DFT results

Calculations on Ca1 Cd3 Se2 Te2 (space group P3m1) with HSE06 yield an effective mass of electrons of 0.16 mₑ.
With r2SCAN, we obtain for Al5 Co3 Ge1 Ni3 (space group Cmm2) a density of states N(E) averaged over approximately EF ± 0.4 eV of 0.325 states/eV per atom, a spin polarisation in the vicinity of the Fermi level of 11.56 % and a highest spin moment of any atom of 0.877 μB.
With r2SCAN, we obtain for Al4 As3 Ga2 N3 (space group Cm) (-2% uniaxial strain parallel to [010]) an a-axis length of 18.75 Å, a cell parameter along the b axis of 3.463 Å, a unit cell dimension c of 6.219 Å, a volumetric mass density of 4.484 g/cm3, an average nearest-neighbor distance of 2.058 Å and a shortest center-to-vertex distance in the As coordination polyhedron of 2.304 Å.
Calculations on S1 Se7 Sn3 Zr1 (space group P3m1) with HSE06+D3 yield a calculated band-gap energy of 1.07 eV.
Calculations on As1 Ca1 O6 Sb1 (space group P-31m) with PBEsol yield a formation energy of -1.84 eV atom⁻¹.
With TM, we obtain for Ba1 Ce1 Fe1 O6 Sr1 (space group F-43m) a magnetic moment of 0.20 μB per atom.
With r2SCAN+D3(BJ), we obtain for S4 Sn1 Te1 (space group P-1) (+1% biaxial (100) strain at constant perpendicular cell length) an average nearest-neighbor distance of 2.532 Å, a shortest center-to-vertex distance in the Te coordination polyhedron of 2.484 Å and a longest center-to-vertex distance in the Te coordination polyhedron of 2.878 Å.
With r2SCAN, we obtain for Cl1 Cu1 S1 Sr1 (space group P4/nmm) an effective mass of electrons of 0.40 mₑ.